Formula; Space group; Case; Method; Bulk modulus [GPa]; observed
orthorhombic Sc-Fe-Pd compound ScFePd; Imma; -; MACE-MPA-0 (machine-learned potential); 97; -
rhombohedral As2B4PSb; R3m; -; PET-MAD-S 1.6 (machine-learned potential); 134; -
tetragonal C3GeSn4; P-4m2; -; PET-OMat-S (machine-learned potential); 85; -
InB2AlN4; P-4m2; -; MACE-MPA-0 (machine-learned potential); 222; -
InAlP2; P-4m2; -; MACE-MPA-0+D3(BJ) (machine-learned potential); 92; -
trigonal lanthanum yttrium aluminum oxide (La2YAl3O9); P-3m1; -; r2SCAN+D3(BJ)-ATM; 218; -
TaCrN2; P3m1; -; MACE-MPA-0 (machine-learned potential); 210; -
hexagonal W-Mo-Co compound WMoCo6; P-6m2; -; PET-OMat-S (machine-learned potential); 242; -
orthorhombic yttrium scandium gallium nitride (YScGaN3); Cmmm; -; PET-OMat-S (machine-learned potential); 161; -
Zr6CAs5; C2/m; -; SevenNet-l3i5 (machine-learned potential); 108; -
cubic lead titanate; Pm-3m; in the BaTiO3 lattice; DFT (PBEsol); 153; unstrained PbTiO3 (P4mm): bulk modulus 81.56 GPa
Hf8O13; R-3; -; MACE-MPA-0 (machine-learned potential); 153; -
orthorhombic indium gallium aluminum antimonide (In2GaAlSb4); Pmm2; -; DFT (PBE); 41; -
SiSn; I212121; -; DFT (PBEsol); 62; -
Ba2PbTiO6; Fm-3m; -; r2SCAN+rVV10; 156; -
monoclinic C2HfN2Zr3; Cm; -; PET-MAD-S 1.6 (machine-learned potential); 222; -
trigonal tin cadmium sulfide (Sn2CdS3); P-3m1; -; SevenNet-l3i5 (machine-learned potential); 62; -
hexagonal AsCaCdCl; P-6m2; -; MACE-MPA-0 (machine-learned potential); 43; -
orthorhombic As2BIn3P2; Pmm2; -; DFT (LDA); 74; -
orthorhombic Ti-Pt-Al compound Ti4PtAl7; Pmmm; -; PET-OMat-S (machine-learned potential); 117; -
cubic Sr-Sn compound SrSn3; Pm-3m; -; MACE-MPA-0 (machine-learned potential); 35; -
face-centered cubic palladium; -; -; PW91; 170; bulk modulus 189 GPa (isothermal)
AgLi2N; P4/mmm; -; DFT (PBEsol); 53; -
cubic barium magnesium germanide (BaMgGe); F-43m; -; DFT (LDA); 37; -
cubic GeO3Ti; -; -; DFT (PBE); 182; -
marcasite-type ruthenium diarsenide; -; -; DFT (PBE); 149; -
rhombohedral indium aluminum antimonide (InAlSb2); R3m; -; PET-MAD-S 1.6 (machine-learned potential); 46; -
orthorhombic Nb-Mo compound NbMo2; Fmmm; -; PET-MAD-S 1.6 (machine-learned potential); 160; -
trigonal C2SiTa; P3m1; -; DFT (PBE); 206; -
chalcopyrite AgGaSe2; I-42d; -; DFT (r2SCAN); 58; bulk modulus 59.8 GPa (chalcopyrite)
hexagonal Ni-Pd compound NiPd; P-6m2; -; MACE-MPA-0 (machine-learned potential); 169; -
monoclinic vanadium tantalum niobium oxide (V2TaNbO8); C2/m; -; MACE-MPA-0 (machine-learned potential); 178; -